At the GGA-PBEsol level, trigonal SnGe$_{7}$Si$_{4}$ (space group P3m1, trigonal) (biaxially strained by +3% in the (0001) plane, cell otherwise fixed) shows a nearest-neighbor distance averaged over all atoms of 2.474 angstrom, a minimum first-shell distance around Ge of 2.429 angstrom and a longest Ge bond length in the first coordination shell of 2.512 angstrom.
According to GGA-PBE, tetragonal LaLuAl$_{2}$O$_{6}$ (space group P4/mmm, tetragonal) (in the unit cell of LaScAl$_{2}$O$_{6}$) has a nearest-neighbor distance averaged over all atoms of 2.002 angstrom and a ⟨d⟩ from the Lu site to its 12 NNs of 2.601 angstrom.
According to GGA-PBEsol, orthorhombic Ti$_{3}$Mo$_{3}$Al$_{4}$ (space group Amm2, orthorhombic) (+1.12% shear, axes [001] and [100]) has a nearest-neighbor distance averaged over all atoms of 2.536 angstrom, a minimum first-shell distance around Ti of 2.558 angstrom and a longest Ti bond length in the first coordination shell of 3.345 angstrom.
According to LDA, trigonal Hf$_{2}$TiNb$_{3}$N$_{6}$ (space group P3m1, trigonal) (ε = +3% along [11$\bar{2}$0], all other strain components zero) has a nearest-neighbor distance averaged over all atoms of 2.171 angstrom, a minimum first-shell distance around Nb of 2.183 angstrom and a longest Nb bond length in the first coordination shell of 2.253 angstrom.
At the GGA-PBE level, Fe5NiO8 (space group R-3m) (+1.5% biaxial strain in the (10-10) plane, other dimensions held) (remark: not the ground state; doubtful) shows a nearest-neighbor distance averaged over all atoms of 1.946 angstrom, a minimum first-shell distance around Fe of 1.919 angstrom and a longest Fe bond length in the first coordination shell of 2.038 angstrom.
According to GGA-PBEsol, trigonal Pb$_{3}$Ge$_{5}$ (space group P3m1, trigonal) (in the unit cell of Sn$_{3}$Ge$_{5}$) has a nearest-neighbor distance averaged over all atoms of 2.558 angstrom and a ⟨d⟩ from the Pb site to its 4 NNs of 2.751 angstrom.
At the GGA-PBE level, rhombohedral TiCr$_{3}$O$_{6}$ (space group R3, rhombohedral) (+3% shear, axes [1$\bar{1}$00] and [0001]) shows a nearest-neighbor distance averaged over all atoms of 1.968 angstrom, a minimum first-shell distance around O of 1.955 angstrom and a longest O bond length in the first coordination shell of 2.114 angstrom.
According to GGA-PBEsol, rhombohedral ordered Sn$_{0.5}$Ge$_{0.5}$Te (space group R$\bar{3}$m, rhombohedral) (biaxially strained by +2% in the (11$\bar{2}$0) plane, cell otherwise fixed) has a nearest-neighbor distance averaged over all atoms of 3.042 angstrom, a minimum first-shell distance around Ge of 3.003 angstrom and a longest Ge bond length in the first coordination shell of 3.034 angstrom.
According to rev-vdW-DF2, tetragonal CuSn$_{5}$O$_{6}$ (space group P4mm, tetragonal) (biaxially strained by +2.4% in the (001) plane, cell otherwise fixed) has a nearest-neighbor distance averaged over all atoms of 2.198 angstrom, a minimum first-shell distance around O of 1.990 angstrom and a longest O bond length in the first coordination shell of 2.288 angstrom.
At the GGA-PBEsol level, Ta2WRu9 (space group P4/mmm) (+1% biaxial strain in the (001) plane, other dimensions held) shows a nearest-neighbor distance averaged over all atoms of 2.713 angstrom, a minimum first-shell distance around W of 2.696 angstrom and a longest W bond length in the first coordination shell of 2.741 angstrom.
According to r²SCAN, tetragonal ZrSiO$_{4}$ (zirconium(IV) silicate) (space group P4/nbm, tetragonal) (+1.5% shear, axes [100] and [001]) has a nearest-neighbor distance averaged over all atoms of 1.750 angstrom, a minimum first-shell distance around Si of 1.659 angstrom and a longest Si bond length in the first coordination shell of 1.663 angstrom.
At the GGA-PBE level, hexagonal MnSe (manganese monoselenide) (space group P6$_{3}$/mmc, hexagonal) (in the unit cell of MnTe) shows a nearest-neighbor distance averaged over all atoms of 2.851 angstrom and a ⟨d⟩ from the Se site to its 6 NNs of 2.851 angstrom.
According to GGA-PBEsol, triclinic KLi$_{3}$GeO$_{4}$ (space group P$\bar{1}$, triclinic) (biaxially strained by -1.5% in the (001) plane, cell otherwise fixed) has a nearest-neighbor distance averaged over all atoms of 1.915 angstrom, a minimum first-shell distance around Ge of 1.765 angstrom and a longest Ge bond length in the first coordination shell of 1.844 angstrom.
According to GGA-PBE, PbF2 (space group Fm-3m) (+4.5% shear strain between [110] and [001]) has a nearest-neighbor distance averaged over all atoms of 2.565 angstrom, a minimum first-shell distance around F of 2.565 angstrom and a longest F bond length in the first coordination shell of 2.636 angstrom.
At the GGA-PBEsol level, tetragonal HfNbCN (space group P4/mmm, tetragonal) (biaxially strained by +1.5% in the (001) plane, cell otherwise fixed) shows a nearest-neighbor distance averaged over all atoms of 2.256 angstrom, a minimum first-shell distance around N of 2.256 angstrom and a longest N bond length in the first coordination shell of 2.262 angstrom.
According to GGA-PBE, orthorhombic InAlPSb (space group Pmm2, orthorhombic) (in the unit cell of InAlAsSb) has a nearest-neighbor distance averaged over all atoms of 2.603 angstrom and a ⟨d⟩ from the P site to its 4 NNs of 2.593 angstrom.